{"formula": "trigonal CaMg5Bi4", "sg": "P-3m1", "xc": "r2SCAN+rVV10", "electron density of states mass [m_e]": 1.2, "effective density of conduction states at 300 K [per cm³]": 3.1e+19, "distance to the next conduction band [eV]": 0.48, "hole mass [m_e]": 0.24, "hole density of states mass [m_e]": 0.44, "effective density of valence states at 300 K [per cm³]": 7.3e+18}
{"formula": "triclinic Cs3Mo4O4(PO4)3", "sg": "P1", "xc": "r2SCAN+U", "electron density of states mass [m_e]": 5.6, "effective density of conduction states at 300 K [per cm³]": 3.3e+20, "distance to the next conduction band of its spin [eV]": 0.04, "distance to the conduction bottom of the other spin [eV]": 1.16, "hole mass [m_e]": 4.8, "hole density of states mass [m_e]": 3.6}
{"formula": "monoclinic CsRb3Zn2Pb2", "sg": "Pm", "xc": "DFT (r2SCAN)", "electron density of states mass [m_e]": 0.24, "effective density of conduction states at 300 K [per cm³]": 3e+18, "distance to the next conduction band [eV]": 0.21, "hole mass [m_e]": 1.6, "hole density of states mass [m_e]": 2.9, "effective density of valence states at 300 K [per cm³]": 1.2e+20}
{"formula": "Er(BH4)3", "sg": "Fm-3c", "xc": "DFT (r2SCAN)", "electron density of states mass [m_e]": 3.4, "effective density of conduction states at 300 K [per cm³]": 1.6e+20, "distance to the next conduction band [eV]": 0.00, "hole mass [m_e]": 1.3, "hole density of states mass [m_e]": 2.9, "effective density of valence states at 300 K [per cm³]": 1.2e+20}
{"formula": "xenotime YPO4", "xc": "DFT (r2SCAN)", "electron density of states mass [m_e]": 4.4, "effective density of conduction states at 300 K [per cm³]": 2.3e+20, "distance to the next conduction band [eV]": 0.02, "hole mass [m_e]": 3.1, "hole density of states mass [m_e]": 4.2, "effective density of valence states at 300 K [per cm³]": 2.1e+20}
{"formula": "tetragonal LaEuCuO4", "sg": "I4mm", "xc": "DFT (r2SCAN)", "electron density of states mass [m_e]": 2.4, "effective density of conduction states at 300 K [per cm³]": 9.6e+19, "distance to the next conduction band of its spin [eV]": 0.37, "hole mass [m_e]": 1.3, "hole density of states mass [m_e]": 3.0, "effective density of valence states at 300 K [per cm³]": 1.3e+20}
{"formula": "rhombohedral Tl2SrSnCl6", "sg": "R3", "xc": "r2SCAN+rVV10", "electron density of states mass [m_e]": 1.8, "effective density of conduction states at 300 K [per cm³]": 6.2e+19, "distance to the next conduction band [eV]": 0.54, "hole mass [m_e]": 2.6, "hole density of states mass [m_e]": 2.4, "effective density of valence states at 300 K [per cm³]": 9.1e+19}
{"formula": "rhombohedral Cs2Tl3AgF12", "sg": "R-3m", "xc": "DFT (r2SCAN)", "electron density of states mass [m_e]": 0.64, "effective density of conduction states at 300 K [per cm³]": 1.3e+19, "distance to the next conduction band [eV]": 2.37, "hole density of states mass [m_e]": 25, "effective density of valence states at 300 K [per cm³]": 3.1e+21, "distance to the next valence band [eV]": 0.00}
{"formula": "trigonal KZnCrCl6", "sg": "P-31c", "xc": "r2SCAN+U+rVV10", "electron density of states mass [m_e]": 16, "effective density of conduction states at 300 K [per cm³]": 1.7e+21, "distance to the next conduction band of its spin [eV]": 0.00, "distance to the conduction bottom of the other spin [eV]": 1.09, "hole mass [m_e]": 14, "hole density of states mass [m_e]": 12}
{"formula": "trigonal KMgRhCl6", "sg": "P312", "xc": "r2SCAN+rVV10", "electron density of states mass [m_e]": 9.1, "effective density of conduction states at 300 K [per cm³]": 6.9e+20, "distance to the next conduction band [eV]": 0.05, "hole mass [m_e]": 9.8, "hole density of states mass [m_e]": 12, "effective density of valence states at 300 K [per cm³]": 1e+21}
{"formula": "monoclinic LiTlTmCl5", "sg": "C2/c", "xc": "r2SCAN+rVV10", "electron density of states mass [m_e]": 2.1, "effective density of conduction states at 300 K [per cm³]": 7.8e+19, "distance to the next conduction band [eV]": 0.24, "hole mass [m_e]": 1.3, "hole density of states mass [m_e]": 1.9, "effective density of valence states at 300 K [per cm³]": 6.5e+19}
{"formula": "tetragonal In2PoS4", "sg": "I4/m", "xc": "r2SCAN+rVV10", "electron density of states mass [m_e]": 0.83, "effective density of conduction states at 300 K [per cm³]": 1.9e+19, "distance to the next conduction band [eV]": 0.97, "hole mass [m_e]": 1.9, "hole density of states mass [m_e]": 4.9, "effective density of valence states at 300 K [per cm³]": 2.7e+20}